Calculated properties

[r²SCAN+D3(BJ)] 1T-niobium(IV) sulfide, substitutional Se impurity at the S site, substitution level 1/18: density of states within about 0.4 eV of the Fermi level = 0.517 states/eV per atom
[PBEsol] Ru₃Co₅Si₈ (R3, No. 146), substitutional Ir impurity at the Co site (next to 7 Si), substitution level 1/10 (remark: doubtful: the average over energy may be far from the value at the Fermi level itself, and can even change the other way): density of states within about 0.4 eV of the Fermi level = 0.577 states/eV per atom
[r²SCAN] Ni₇SiAl₈ (I4/mmm, No. 139), two solute atoms near each other: density of states within about 0.4 eV of the Fermi level = 0.312 states/eV per atom, interaction energy of the pair (negative for attraction) = 0.118 eV
[LDA] Sr2AgGeSi2 (Fmmm): density of states within about 0.4 eV of the Fermi level = 0.254 states/eV per atom